Compound; Case; Method; Remark; Result
metathesis reaction Co(CH2CHCH2)(CO)3 + TiCl4 → CoCl(CO)3 + Ti(CH2CHCH2)Cl3 in the gas phase; -; ωB97X-D3(BJ); -; "transition-state entropy at 298 K and 1 bar (relative to the separated reactants, triplet path, step 2 of 2) -149.7 J/(mol K); zero-point contribution to the transition-state enthalpy (relative to the separated reactants, triplet path, step 2 of 2) -7.1 kJ/mol"
gas-phase ligand exchange Ru(acac)2(CO)2 + AlCl3 → Ru(acac)Cl(CO)2 + Al(acac)Cl2; acac: acetylacetonate; ωB97X-D3(BJ); -; "transition-state entropy at 298 K and 1 bar (relative to the separated reactants, singlet path, step 2 of 2) -209.4 J/(mol K); zero-point contribution to the transition-state enthalpy (relative to the separated reactants, singlet path, step 2 of 2) 5.3 kJ/mol"
gas-phase reaction Hf(CH3O)3Cp + Si(OH)3(Si(OH)3) → Hf(Si(OH)3)(CH3O)2Cp + Si(OH)3(OCH3); "second reactant: a molecular model of an oxygen vacancy, which is an Si-Si bond; surface modeled: silica"; ωB97X-D3(BJ); another of the model's groups binds in the highest saddle, which may lie too low; "transition-state entropy at 298 K and 1 bar (relative to the separated reactants, singlet path, step 1 of 2) -261.9 J/(mol K); zero-point contribution to the transition-state enthalpy (relative to the separated reactants, singlet path, step 1 of 2) 14.7 kJ/mol"
oxidative addition CoH(PF3)3(g) + H2(g) → CoH3(PF3)3(g); -; ωB97X-D3(BJ); -; "transition-state entropy at 298 K and 1 bar (relative to the separated reactants, singlet path, step 2 of 2) -122.3 J/(mol K); zero-point contribution to the transition-state enthalpy (relative to the separated reactants, singlet path, step 2 of 2) 13.0 kJ/mol"